First-principles data

* niobium trisulfide-I [P-1], two-dimensional structure, number of layers: 2: vdW-DF-cx electron affinity χ 4.36 eV
* antimony sulfobromide [C2/m], point defect Sb_S^×, 36-atom supercell, referenced to the pure elements: r²SCAN+D3(BJ) defect formation enthalpy ΔHf 1.96 eV
* MgMnF4 [C2/c], (001) surface, 5.5 Å film: vdW-DF2 largest single-site spin moment (m_max) 4.561 μB
* O6TiY3 [R3]: HSEsol (remark: doubtful) computed band gap 2.29 eV
* Sb6Se4Te5 [P-1], point defect H_i^×, 30-atom supercell, referenced to the pure elements: r²SCAN+D3(BJ) defect formation enthalpy ΔHf 0.99 eV
* La2PtAs2 [P63/mmc], (10-10) surface, 15.0 Å film: r²SCAN N(E) within ~0.2 eV of EF 0.201 states/eV per atom
* Ge3Se3SnTe [Cm], (0 1 0) surface, slab thickness = 6.1 Å: PBEsol electron affinity χ 4.21 eV
* Ag2AlSbTe4 [I-4], point defect Zn_Ag (site 2 of 2), substituted fraction x = 1/10: PET-OMat-S (machine-learned potential) ΔE_sub -0.23 eV